Ba5In2As (I4/mcm) | r2SCAN | average Ba Bader charge 1.03 e | average In Bader charge -1.53 e | average As Bader charge -1.99 e
Gd3Sn7 (Cmmm) | r2SCAN | L* value 83 | redness (a*) 1 | b* -1 | chroma in the CIE L*a*b* colour space 1
Co2Ir3 (R-3m) | r2SCAN | N(EF) with SOC 1.02 per eV per atom | E_coh (SOC) 5.65 eV per atom
BaSr4Ag (P21/m) | r2SCAN | average atomic basin volume of barium from Bader analysis 54.1 Å^3 | average atomic basin volume of strontium from Bader analysis 47.8 Å^3 | average atomic basin volume of silver from Bader analysis 62.8 Å^3
LaCuSnS3 (P21/m) | r2SCAN | shear modulus of elasticity 23.9 GPa | Young's modulus 61.5 GPa | Poisson's ratio (μ) 0.29 | ρ_calc 4.82 g/cc | bulk modulus 47.6 GPa | universal elastic anisotropy index 1.7
K3NaHg2F9 (P-3m1) | r2SCAN | principal component of the electric field gradient at the sodium site -0.17 ×10²¹ V/m² | EFG asymmetry parameter η at the Na site 0.00 | magnitude of the Na quadrupole coupling constant 0.423 MHz | highest-frequency Na NQR line 0.212 MHz
Er2Cu2O5 (Pna21) | r2SCAN | electron effective mass m* 9.60 m₀
K5AgBr6 (C2/m) | r²SCAN+rVV10 | K 3p orbital occupancy per atom 6.0 | K 3p-band center vs. VBM (occupied states) -12.26 eV | Ag 4d orbital occupancy per atom 10 | Ag 4d-band center vs. VBM (occupied states) -1.53 eV | Br 4p orbital occupancy per atom 5.7 | Br 4p-band center vs. VBM (occupied states) -1.46 eV
ScPdAuZn (F-43m) | r2SCAN (remark: metallic, and in good metals electrons carry most of the heat) | Pugh's ratio B/G 4.62 | longitudinal acoustic velocity 4.00 km s⁻¹ | shear sound velocity 1.64 km s⁻¹ | mean sound velocity vm 1.85 km s⁻¹ | Debye temperature (ΘD) 217 K | κph,min 0.62 W/(m·K)
Ag4In3Sn2 (C2/m) | r2SCAN | ΔEf 0.07 eV per atom
LaCrSi (Pnma) | r2SCAN | incompressibility 70 GPa
La4PtIn12 (Im-3m) | r2SCAN | La 5d partial density of states at the Fermi level per eV per La atom 0.30 | La 4f partial density of states at the Fermi level per eV per La atom 0.078 | Pt 5d partial density of states at the Fermi level per eV per Pt atom 0.10 | In 5s partial density of states at the Fermi level per eV per In atom 0.050 | In 5p partial density of states at the Fermi level per eV per In atom 0.14
Ta2AuC (P63/mmc) | r2SCAN | λ at the reflectance dip 470 nm | reflectance at the dip minimum 45 %
Mg5Zn24 (I-43m) | r2SCAN | ε2 at 0.5 eV excluding the intraband (Drude) term 219 | ε2 at 0.75 eV excluding the intraband (Drude) term 101 | ε2 at 1 eV excluding the intraband (Drude) term 75 | ε2 at 1.25 eV excluding the intraband (Drude) term 55 | ε2 at 1.5 eV excluding the intraband (Drude) term 37 | ε2 at 2 eV excluding the intraband (Drude) term 27
FrBH4 (F-43m) | r2SCAN | NN B–H separation 1.23 Å | NN Fr–H separation 3.20 Å
Hf2ZrC3 (P-3m1) | r2SCAN | ε2 at 0.5 eV excluding the intraband (Drude) term 28 | ε2 at 0.75 eV excluding the intraband (Drude) term 31 | ε2 at 1 eV excluding the intraband (Drude) term 25 | ε2 at 1.25 eV excluding the intraband (Drude) term 20 | ε2 at 1.5 eV excluding the intraband (Drude) term 17 | ε2 at 2 eV excluding the intraband (Drude) term 14